Compound	System	Theory	Remark	Added area-specific resistance vs. the undoped boundary [fΩ m²]	Area-normalized resistance [fΩ m²]	Average electron reflection coefficient [%]	Landauer–Büttiker conductance per unit area [×10¹⁵ S/m²]
Co-doped (101̄1)[12̄10] symmetric tilt grain boundary in hcp Ru	substituting for Ru, 7.6 solute atoms per nm²	LDA + Landauer transport	the same calculation in r2SCAN missed its lab check on pure metals' clean boundaries; the functionals differ widely on the added resistance; what a magnetic solute adds depends strongly on the functional; the functionals differ on the solute's moment; may not be converged; its magnetic state is unsure	0.026	0.308	33.4	1.082
S-doped Σ13 (510)[001] symmetric tilt grain boundary of bcc Mo	interstitial, 1.32 solute atoms per nm²	r²SCAN + Landauer transport	this method missed its lab check on pure metals' clean boundaries; may not be converged	0.069	0.657	44.8	0.6812